Within r2SCAN on HSE06 geometries, the (Mg_Ga + Mg_Ga) complex in GaP (charge -1, spin 1/2, about C2v symmetry, nucleus: P with 4 Ga at 2.36 to 2.37 Å, 7.71 Å from the atom with the most spin, mean of 2 alike) (remark: probably depends on the cell's size; the isotropic part lacks core polarization) is found to have an isotropic ³¹P hyperfine coupling a of 14.8 MHz and an axial ³¹P hyperfine coupling b (A∥ = a + 2b) of 10.5 MHz. The (H_i + N_P) complex in InP (charge 0, spin 1/2, about C3v symmetry, nucleus: P with 4 In at 2.56 to 2.59 Å, 4.92 Å from the atom with the most spin, mean of 6 alike) was studied in HSE06 hybrid DFT (remark: the isotropic part lacks core polarization), where its isotropic ³¹P hyperfine coupling a equals 6.28 MHz and its axial ³¹P hyperfine coupling b (A∥ = a + 2b) equals 1.74 MHz.